First-principles data

Crystal  Symmetry  System  Method  Density of states within about 0.4 eV of the Fermi level [states/eV per atom]
Nb2AlC MAX phase  P63/mmc  Ag substituting for Al, 25% Ag  PBEsol  0.410
orthorhombic In8P7As  Pmmm, no. 47  ruthenium-for-indium substitution (site 1 of 4), substituted fraction x = 1/16  PBEsol  0.477